PET-OMat-S+D3(BJ) (machine-learned potential) run on Bi2SSeTe (space group R3m, no. 160) finished: wavenumber of the lowest-lying optical phonon at the Brillouin zone centre (negative if imaginary) = 39.76 cm^-1
PET-OMAD-S (machine-learned potential) run on In3PAsSb (space group Cm, no. 8) finished: wavenumber of the lowest-lying optical phonon at the Brillouin zone centre (negative if imaginary) = 45.48 cm^-1
DFT (PBEsol) run on ordered In0.4Ga0.6P0.2As0.8 (space group I-4m2, no. 119) finished: wavenumber of the lowest-lying optical phonon at the Brillouin zone centre (negative if imaginary) = 48.44 cm^-1
Stillinger-Weber (force field) run on HgZn2SeTe2 (space group P3m1) finished: wavenumber of the lowest-lying optical phonon at the Brillouin zone centre (negative if imaginary) = 41.12 cm^-1
PET-OMat-S (machine-learned potential) run on ordered Sc0.6Ga0.4N (space group C2/m, no. 12) finished: wavenumber of the lowest-lying optical phonon at the Brillouin zone centre (negative if imaginary) = -52.21 cm^-1
PBEsol+U run on NaCoF4 (space group Cmmm, no. 65) finished: wavenumber of the lowest-lying optical phonon at the Brillouin zone centre (negative if imaginary) = 38.25 cm^-1
PET-OMAD-S (machine-learned potential) run on TiMoN2 (space group P-6m2, no. 187) finished: wavenumber of the lowest-lying optical phonon at the Brillouin zone centre (negative if imaginary) = 203.9 cm^-1
PET-MAD-S 1.6 (machine-learned potential) run on WTiO4 (space group Cmmm, no. 65) finished: wavenumber of the lowest-lying optical phonon at the Brillouin zone centre (negative if imaginary) = 108.7 cm^-1
DFT (PBE) run on Cs4PBr (space group R-3m, no. 166) finished: wavenumber of the lowest-lying optical phonon at the Brillouin zone centre (negative if imaginary) = 29.65 cm^-1
PET-OMAD-S (machine-learned potential) run on Cu2AlN2I (space group I-4m2) finished: wavenumber of the lowest-lying optical phonon at the Brillouin zone centre (negative if imaginary) = 103.9 cm^-1
SevenNet-0 (machine-learned potential) run on Fe2CoCu (space group Pmmm, no. 47) (remark: doubtful: it relaxed to a cell whose proportions differ from the given one's by over 8%) finished: wavenumber of the lowest-lying optical phonon at the Brillouin zone centre (negative if imaginary) = 84.32 cm^-1
DFT (PBEsol) run on MgSn2Br6 (space group P-31m) finished: wavenumber of the lowest-lying optical phonon at the Brillouin zone centre (negative if imaginary) = 22.53 cm^-1